Crystal & Symmetry & System & Method & Remark & Result & experiment \\
\hline
CoRe2Si & F-43m & - & WC & - & density of states within about 0.2 eV of the Fermi energy 0.675 states/eV per atom; mean Fermi speed 2.930 10⁵ m/s; spin polarization near E_F -18.08 %; largest atomic spin magnetic moment 1.420 Bohr magnetons & - \\
ordered Ge0.5Si0.5O2 & P21/c & - & GW (G0W0@PBEsol) & - & calculated VBM–CBM gap 5.5 eV & - \\
AgMo2Te4 & Fd-3m & - & PBEsol & - & density 7.149 g/cm^3; mean distance to the closest neighbouring atom 2.696 angstrom; lattice parameter a 11.46 angstrom; Mo-site bond length averaged over the 6 nearest neighbours 2.760 angstrom & - \\
Li2CuTeS3I & Cm & - & PBE & - & electron effective mass 0.39 m₀ & - \\
cubic rhenium trioxide & - & - & PBE & - & lowest zone-center optical phonon frequency (negative if imaginary) 351.7 cm⁻¹ & - \\
SnS2 (tin disulfide) & Fd-3m & - & LDA & - & energy relative to the P63mc phase 9.41 meV per atom & - \\
CoLaPdSi2 & I-4m2 & - & PET-OMat-S (machine-learned potential) & - & isotropic shear modulus μ (Hill approximation) 61.25 GPa; Hill-averaged Young's modulus 155.7 GPa; elastic stiffness c11 184.4 GPa; elastic stiffness c12 63.53 GPa; elastic stiffness c13 88.67 GPa; elastic stiffness c33 168.0 GPa & - \\
Br3CsHg & Pm-3m & - & PET-OMat-S+D3(BJ) (machine-learned potential) & - & formation energy from the elements -1.3 eV per atom & - \\
ordered NiSi0.25Ge0.75 & Pmn21 & +1.5% uniaxial strain along [001] & PBEsol & - & density of states within about 0.4 eV of the Fermi energy 0.312 states/eV per atom; longitudinal stress in uniaxial tension (+) or compression (−) 1.488 GPa & - \\
ordered ScGe0.5Si0.5 & Amm2 & +1% biaxial strain in the (001) plane, other dimensions held & PBEsol & - & mean distance to the closest neighbouring atom 2.633 angstrom; shortest Sc–X distance (X in the first shell) 2.734 angstrom; maximum first-shell Sc–neighbour separation r_max 2.991 angstrom & - \\
SiYb & Cmcm & +1% biaxial strain in the (100) plane & PBEsol & - & density of states within about 0.2 eV of the Fermi energy 1.929 states/eV per atom & - \\
Ga2BAs3 & P3m1 & - & r2SCAN & - & lattice parameter a 3.811 angstrom; lattice parameter c 9.415 angstrom; density 5.260 g/cm^3; mean distance to the closest neighbouring atom 2.263 angstrom; shortest As–X distance (X in the first shell) 2.069 angstrom; maximum first-shell As–neighbour separation r_max 2.446 angstrom & - \\
CrPb2S6Sn & Amm2 & - & MACE-MPA-0 (machine-learned potential) & - & volume per atom 28 Å³ per atom & - \\
Ni3Cu3Sn2 & Pmm2 & - & PBEsol & - & volume per atom 13 Å³ per atom & - \\
Be12Ta & I4/mmm & - & PET-OMat-S (machine-learned potential) & - & volume per atom 9 Å³ per atom & - \\
fcc silver & - & - & PBE & - & incompressibility 93 GPa & bulk modulus 105 GPa \\
Fe5Ni2 & C2/m & +1.2% biaxial strain in the (001) plane & EAM (force field) & - & volume per atom 11 Å³ per atom & - \\
AlN2Y & Pm & - & HSEsol & - & calculated VBM–CBM gap 2.0 eV & - \\
WSb2 & Pnnm & - & PBEsol & - & density 10.48 g/cm^3; mean distance to the closest neighbouring atom 2.744 angstrom; lattice parameter a 6.443 angstrom; b-axis lattice constant 6.980 angstrom; lattice parameter c 3.011 angstrom; W-site bond length averaged over the 6 nearest neighbours 2.752 angstrom & - \\
N5Nb4Ti & Immm & - & PET-MAD-S 1.6 (machine-learned potential) & without LO-TO splitting & ω_max(Γ) 612 cm⁻¹ & - \\
AsFe6Ga & P-6m2 & spins alternating (0001) planes & PBE & - & volume per atom 12 Å³ per atom & - \\
ordered Ta0.5Nb0.5P & P-6m2 & +2.25% biaxial strain in the (0001) plane & PBEsol & - & volume per atom 16 Å³ per atom & - \\
GaIn10Sn & C2 & - & LDA & doubtful: it includes the strain energy of another functional's geometry & formation energy from the elements 0.1 eV per atom & - \\
ordered K0.5Li0.5Ta0.5Nb0.5O3 & C2 & on the lattice of LiAgTaNbO6 & PBE & doubtful & electron effective mass 3.76 m₀ & - \\